DFT results

Formula & Space group & Case & Method & Density of states N(E) averaged over approximately EF ± 0.4 eV [states/eV per atom] \\
\hline
tetragonal In3Sc2Sr & P4/mmm, No. 123 & cadmium on the indium site (14-fold site), 1 in 12 & hybrid DFT (HSE06) & 0.506 \\